First-principles data

We ran r2SCAN + T-matrix and Boltzmann transport on a F-on-C substitution in 3C-carborundum (q = +3, n$_{def}$ = 1 × 10²⁰ cm⁻³, no scattering by free carriers) (remark: this method missed its lab check on dopants that give free carriers; rough, as a distortion around the defect is nearly unstable) and found that its mean phonon-defect scattering rate from the mass change alone (2 THz) is 0.0041 ns⁻¹, its mean phonon-defect scattering rate from the mass change alone (3 THz) is 0.022 ns⁻¹, its mean phonon-defect scattering rate from the mass change alone (4 THz) is 0.075 ns⁻¹, its mean phonon-defect scattering rate from the mass change alone (6 THz) is 0.48 ns⁻¹, its mean phonon-defect scattering rate from the mass change alone (8 THz) is 2.3 ns⁻¹ and its mean phonon-defect scattering rate from the mass change alone (12 THz) is 2.6 ns⁻¹.
We ran HSE06 (partly with r2SCAN force constants) + T-matrix and Boltzmann transport on Co on Ga's site in ZnInGaO4 in R3m (ordered model, neutral, 2 unpaired electrons, 1e20 defects/cm³) (remark: the same calculation in r2SCAN missed its lab check; leaves out scattering by the defect's spin or reorientation; the real, disordered material conducts heat much less well) and found that its mean phonon-defect scattering rate from the mass change alone (0.5 THz) is 0.00013 ns⁻¹, its mean phonon-defect scattering rate from the mass change alone (1 THz) is 0.0020 ns⁻¹, its mean phonon-defect scattering rate from the mass change alone (1.5 THz) is 0.010 ns⁻¹, its mean phonon-defect scattering rate from the mass change alone (2 THz) is 0.031 ns⁻¹, its mean phonon-defect scattering rate from the mass change alone (3 THz) is 0.051 ns⁻¹ and its mean phonon-defect scattering rate from the mass change alone (4 THz) is 0.37 ns⁻¹.
When an Ir-on-Al substitution in AlN (aluminium nitride) (q = +2, n$_{def}$ = 1 × 10²⁰ cm⁻³, no scattering by free carriers) is calculated with r2SCAN + T-matrix and Boltzmann transport (remark: this method missed its lab check on dopants that give free carriers), the mean phonon-defect scattering rate from the mass change alone (2 THz) is 8.2 ns⁻¹, the mean phonon-defect scattering rate from the mass change alone (3 THz) is 160 ns⁻¹, the mean phonon-defect scattering rate from the mass change alone (4 THz) is 530 ns⁻¹, the mean phonon-defect scattering rate from the mass change alone (6 THz) is 86 ns⁻¹, the mean phonon-defect scattering rate from the mass change alone (8 THz) is 56 ns⁻¹ and the mean phonon-defect scattering rate from the mass change alone (12 THz) is 76 ns⁻¹.
When a Cl-on-O substitution in monoclinic gallium sesquioxide (threefold-coordinated O site with two octahedral Ga neighbors, +1 charge state, free-carrier scattering neglected, defect concentration 1 × 10²⁰ cm⁻³) is calculated with HSE06 (partly with r2SCAN force constants) + T-matrix and Boltzmann transport (remark: the same calculation in r2SCAN missed its lab check on dopants that give free carriers), the mean phonon-defect scattering rate from the mass change alone (1.5 THz) is 0.031 ns⁻¹, the mean phonon-defect scattering rate from the mass change alone (2 THz) is 0.11 ns⁻¹, the mean phonon-defect scattering rate from the mass change alone (3 THz) is 0.49 ns⁻¹, the mean phonon-defect scattering rate from the mass change alone (4 THz) is 3.9 ns⁻¹ and the mean phonon-defect scattering rate from the mass change alone (6 THz) is 17 ns⁻¹.